{"compound": "(111) face of bare aluminum", "system": "ordered monolayer of the alcohol C18H38O (R-OH → RO* + ½ H2, R = octadecyl)", "method": "optB88-vdW on rev-vdW-DF2 geometries", "remark": "not checked against measurements; a thicker slab binds a little more weakly; a small difference, which magnifies errors", "differential reaction energy per molecule from 3.63 to 4.15 molecules/nm² (negative = favorable) [eV]": -3.7, "differential reaction energy per molecule from 4.15 to 4.84 molecules/nm² (negative = favorable) [eV]": -3.2}
{"compound": "the gas-phase protolysis TiH2F2 + H2 → TiH3F + HF", "method": "collision-limit rate theory on ωB97M-V//ωB97X-D3(BJ)", "remark": "this method missed its lab check on rates; no saddle was found, and the real rate may be far lower", "upper bound on log10(reaction probability per collision) at 100 °C (high-pressure limit)": -30.2, "upper bound on log10(reaction probability per collision) at 200 °C (high-pressure limit)": -23.7, "upper bound on log10(reaction probability per collision) at 300 °C (high-pressure limit)": -19.5, "upper bound on log10(reaction probability per collision) at 400 °C (high-pressure limit)": -16.6}
{"compound": "gas-phase dissociative electron attachment e⁻ + Co(CO)2(NO)(PMe3) → Co(CO)2(PMe3)⁻ + NO", "method": "PBE0-D3(BJ)//ωB97X-D3(BJ)", "remark": "not checked against measurements; the double hybrid and the other functionals disagree", "thermochemical onset at 0 K [eV]": 1.41}
{"compound": "polar Pca2₁ HfO2 containing Gd on 12.5% of cation sites together with compensating O-site vacancies on 3.12% of O sites", "system": "(111) film at +2% biaxial strain, one quasi-random Hf28Gd4O62 cell, uniform polarization reversal with oxygen crossing the cation planes, through Pbcm", "method": "r²SCAN+rVV10", "remark": "not checked against measurements", "polarization reversal barrier [meV per formula unit]": 191.1, "energy offset of the reversed-polarization state from the starting state, without dopant migration [meV per formula unit]": 24.5, "spontaneous polarisation along c, taken as half the switched charge [μC/cm2]": 72.4, "spontaneous polarization in the film thickness direction [μC/cm2]": 41.0}
{"compound": "IrCp(CO)2 adsorbed on Ir(211) precovered with 7.7 NH per nm²", "system": "1.82 nm² cell", "method": "rev-vdW-DF2", "remark": "this method missed its lab check on clean surfaces", "ΔE_ads (negative for stable adsorption) [eV]": -2.80}
{"compound": "a single In adatom at an A step (with a square microfacet) of Hf(0001)", "method": "PBEsol", "d(Hf)_min at the bottom of the step [Å]": 2.99, "unsigned Hirshfeld atomic spin moment at the foot of the step [μB]": 0.00}
{"compound": "bulk SiGe (F-43m) in which Mn substitutes for 6.25% of the Si (N_Mn = 1.5×10²¹ cm⁻³)", "system": "ordered alloy, periodic array of neutral dopants, at the undoped r2SCAN lattice, no spin-orbit coupling", "method": "r2SCAN", "remark": "not checked against measurements; its carriers are neither clearly free nor bound; the valence band edge is ill-defined", "centroid of the minority-spin Mn d resonance in the conduction band, measured from the valence band maximum [eV]": 1.68, "lowest energy of the minority-spin Mn d-like level lying in the conduction band, measured from the valence-band maximum [eV]": 0.83, "maximum energy of the minority-spin Mn d level within the conduction band above the VBM [eV]": 3.32, "occupation of the minority-spin Mn d state in the CB [%]": 0.0, "Mn character of the minority-spin Mn d resonance in the conduction band [%]": 54}
{"compound": "4H-carborundum", "system": "nearest-neighbor Sc(Si)–F(i) pair, 4H polytype, charge -1, spin 1/2, on the quasi-cubic site of Si, about C1 symmetry, nucleus: Si with 4 C at 1.87 to 1.91 Å, 1.89 Å from the atom with the most spin", "method": "r²SCAN on HSE06 geometries", "remark": "this charge is never the stable one", "atomic spin population (Voronoi partitioning) [electrons]": -0.002}
{"compound": "molybdenum monophosphide", "space_group": "P-6m2", "system": "Bi diffusing by the vacancy mechanism, on Mo's site, paired with a vacancy of Mo", "method": "r2SCAN", "remark": "not checked against measurements; a structure wasn't relaxed in its final electronic state; a saddle isn't fully relaxed; an upper bound; activation energies built on it missed their lab check", "barrier to migration parallel to the (001) plane [eV]": 3.93, "highest saddle-point energy for solute jumps, relative to the most stable solute–vacancy pair [eV]": 1.30}
{"compound": "amorphous In-Zn-O with In:Zn = 5:1", "system": "In atom (bonded to 6 O; 2.69 Å from the defect) at an O vacancy with one H 4.1 Å away (charge +1; as H on metal; the missing O was bonded to 4 In; the metals nearest to the vacant site are In at 2.2 Å, In at 2.3 Å, In at 2.5 Å, In at 2.7 Å and Zn at 2.9 Å)", "method": "r2SCAN", "remark": "not checked against measurements; a learned potential made the glass; without the cell's charged background, about 0.2 eV higher per unit of positive charge; with the core hole its sign may differ", "initial-state ΔBE(In 1s) vs. the In mean in the defect-free film [eV]": 0.38, "initial-state In 1s core-level binding energy shift relative to the same atom in the defect-free structure [eV]": -0.20}
{"compound": "added Ir atom in a-TiSi2O6", "system": "charge 0, mean over cells' lowest sites", "method": "r²SCAN+rVV10 on r²SCAN geometries", "remark": "not checked against measurements; a learned potential made the glass; the glass settled further in some cells", "heat of solution relative to bulk Ir [eV]": 3.45, "dissolution energy with respect to a free Ir atom [eV]": -4.13}
{"compound": "HfO2(001) (monoclinic, hydroxylated, bridging OH at 7.6 nm⁻²)", "system": "surface O atom (bonded to H and 2 Hf, and to Hf of the adsorbate; level with the adsorbate-free surface's top heavy atom) beside the adsorbed product of the step O-Hf(C5H5)(NMe2)2* + H2O → O-Hf(C5H5)(NMe2)(OH)* + HNMe2 (earlier: HfCp(NMe2)3 binds at O-H and loses NMe2 as HNMe2), coverage 0.95 per nm²", "method": "PBEsol ΔSCF on r²SCAN+rVV10 geometries", "remark": "its lab check passed, but had no case like this; the product may have lower forms", "O 1s BE (vs. E_vac of the adsorbate-free surface, one-point calibration to experiment) [eV]": 537.35, "oxygen 1s core-electron binding energy shift (ΔCEBE) from the same level in the substrate [eV]": 1.95}
{"compound": "the aqueous oxidation of the Si-H bond of Si-H at a corner of a ten-atom cage cut from silicon and capped with H, as on a (111) face (a cluster model of silicon) by H2O2 with HCl", "system": "3 further explicit waters, etchant at 1 mol/L, its parts already together, one-step oxidation", "method": "LC-ωPBE-D3(BJ)/SMD//B3LYP-D4", "remark": "this method missed its lab check; B3LYP-D4 and ωB97M-V disagree, so the saddle may be misplaced", "Gibbs energy of activation at 25 °C taken as the largest increase from the reactants or any preceding minimum [kJ mol⁻¹]": 159.6, "base-10 logarithm of the per-bond Eyring rate in s⁻¹ at 25 °C and a pre-associated etchant concentration of 1 mol L⁻¹": -15.2}
{"compound": "alpha-cristobalite SiO2 (101) surface carrying 4.9 × 10¹⁴ single silanols/cm²", "system": "band of the bend of CH bonded to two C and Ru (mixed with the wag of CH2 bonded to two C; the 2nd highest in wavenumber of 8 such; one mode per cell) at the reacting site after the step Ru(chd)(CO)3 → Ru(chd)(CO)2* + CO (chd = 1,3-cyclohexadiene), 1.6 nm² cell", "method": "rev-vdW-DF2", "remark": "not checked against measurements; the product may have lower forms", "IR intensity per cell with the field normal to the surface [km/mol]": 1.1}
{"compound": "Al2O3(0001) (α phase, bare surface)", "system": "reaction AlCl3* + NMe3(g) → AlCl3(NMe3)* at a top Al atom (originally bonded to 3 O), 1.37 nm² cell", "method": "RPBE//r²SCAN+rVV10", "remark": "not checked against measurements; a state may be metastable", "ΔE of ligand uptake [eV]": 2.27}
{"compound": "N diffusion in bulk bcc W", "method": "RPBE", "remark": "the same calculation in r2SCAN missed its lab check", "relative stability of substitutional N (energy above the lowest-energy N state there) [eV]": 0.73, "ΔE(N_i) relative to the most stable N state there [eV]": 0.00}